crystal; space group; method; remark; result
body-centered cubic Ta (100)/cubic RuSi (100) interface, lattice match 2; -; r²SCAN+rVV10; -; "shortest interatomic distance across the interface 2.50 Å; interface dipole potential step ΔV -0.803 eV"
Ge (001) with a Sc3Si5 overlayer; -; r2SCAN; -; interface energy 0.332 J/m²
Fm-3m Ag(111) on Fm-3m Cu(111); -; r²SCAN+rVV10; -; "work of separation 2.63 J/m²; shortest interatomic distance across the interface 2.49 Å; interfacial contact potential -0.437 eV"
2D heterostructure CH/ZrNI; -; r²SCAN+rVV10; -; "binding energy per unit area 14.0 meV/Å^2; interlayer distance d 2.95 Å; potential step due to the interface dipole -0.00837 eV"
SiO2/HfO2 (amorphous, oxide dipole layer with Gd/Nd = 75/25); -; r2SCAN; a learned potential made the glass; "increase in stack thickness 2.67 Å; per-cation energy referenced to the corresponding crystalline oxide -0.198 eV"
face-centered cubic Pt (110)/rhombohedral LaAlO3 (10-14) interface, lattice match 2; -; r²SCAN+rVV10; this method failed a lab check: work of separation; work of separation 1.74 J/m²
orthorhombic ZrGe2 (010)/A-Nd2O3 (0001) interface; -; r²SCAN+rVV10; this method failed a lab check: work of separation; work of separation 1.50 J/m²
tetragonal ZrH2 (112) on a tetragonal SnO (001) substrate; -; r²SCAN+rVV10 with HSE06 band edges; this method failed a lab check: a barrier's change between two metals on one substrate; "Schottky barrier height for electrons -0.311 eV; Schottky barrier height for holes 0.553 eV"
Pnnm FeP2(101) on I-4 Cu2ZnSnSe4(100); -; r²SCAN+rVV10; -; "work of separation 1.58 J/m²; shortest interatomic distance across the interface 2.26 Å; interface dipole potential step ΔV 0.323 eV"
cubic InAs (110)/cubic BaF2 (110) interface; -; r²SCAN+rVV10; -; "work of separation 0.658 J/m²; shortest interatomic distance across the interface 2.24 Å; interface dipole potential step ΔV 2.01 eV"
rhombohedral ordered Ta0.5Nb0.5C; R-3m, no. 166; r2SCAN; -; formation energy per atom -0.7 eV per atom
M-fergusonite PrNbO4 (110)/α-CaF2 (111) interface, lattice match 2; -; r²SCAN+rVV10; -; "work of separation 0.721 J/m²; shortest interatomic distance across the interface 2.41 Å; interface dipole potential step ΔV -0.734 eV"
Fm-3m MgS(100) on Cmc21 Cs2Se3(010); -; r²SCAN+rVV10 with HSE06 band edges; -; "VBO (MgS − Cs2Se3) -0.587 eV; CBO (MgS − Cs2Se3) 1.61 eV"
2D heterostructure HfS3/ZrSe3; -; r²SCAN+rVV10 with HSE06 band edges; this method failed a lab check: barrier for holes; VBO (ZrSe3 − HfS3) 0.762 eV
InGaAs (In content 81.25%)–In0.6875Al0.3125As0.75Sb0.25 heterointerface on a (001) In0.625Al0.375As substrate; -; HSE06 + spin-orbit coupling; -; "CBO (In0.6875Al0.3125As0.75Sb0.25 − In0.8125Ga0.1875As) 0.448 eV; VBO (In0.8125Ga0.1875As − In0.6875Al0.3125As0.75Sb0.25) -0.172 eV; calculated band gap of In0.8125Ga0.1875As 0.412 eV; calculated band gap of In0.6875Al0.3125As0.75Sb0.25 0.688 eV"
fcc Cu (100) on an orthorhombic Ba5Sb4 (100) substrate; -; r²SCAN+rVV10 with HSE06 band edges; this method failed a lab check: a barrier's change between two metals on one substrate; "Schottky barrier height for electrons 0.200 eV; Schottky barrier height for holes 0.513 eV"
2D heterostructure WS2/HfSSe; -; HSE06 with r²SCAN's spin-orbit shift; -; "calculated band gap of HfSSe 1.41 eV; calculated band gap of WS2 2.04 eV"
L12 ScRh3 (100)/tetragonal TiAl3 (001) interface; -; r²SCAN+rVV10; -; "work of separation 6.27 J/m²; shortest interatomic distance across the interface 2.58 Å; interfacial contact potential 0.600 eV"
GaAs–GaP heterointerface on a (001) GaAs0.125P0.875 substrate; -; HSE06 + spin-orbit coupling; -; "CBO (GaP − GaAs) 0.00150 eV; VBO (GaAs − GaP) 0.680 eV; calculated band gap of GaAs 1.47 eV; calculated band gap of GaP 2.15 eV"
tetragonal V8N (110)/antiferroelectric PbZrO3 (001) interface; -; r²SCAN+rVV10; -; "shortest interatomic distance across the interface 1.90 Å; interface dipole potential step ΔV 1.27 eV"
hexagonal WC (11-20)/hexagonal Nb5N6 (10-12) interface; -; r²SCAN+rVV10; -; "work of separation 3.24 J/m²; shortest interatomic distance across the interface 2.03 Å; interfacial contact potential 1.50 eV"
cubic YZn (100)/Cu3Au-type VIr3 (100) interface; -; r²SCAN+rVV10; -; "work of separation 4.51 J/m²; shortest interatomic distance across the interface 2.55 Å; interfacial contact potential -1.88 eV"
Fm-3m K2O(110) on Ia-3 Dy2O3(110); -; r²SCAN+rVV10 with HSE06 band edges; 4f levels left out; "VBO (K2O − Dy2O3) 1.47 eV; CBO (K2O − Dy2O3) -0.807 eV"
orthorhombic Ca2SnO4 (101)/cubic ZnS (110) heterostructure; -; r²SCAN+rVV10 with HSE06 band edges; -; "VBO (Ca2SnO4 − ZnS) -1.23 eV; CBO (Ca2SnO4 − ZnS) -0.155 eV"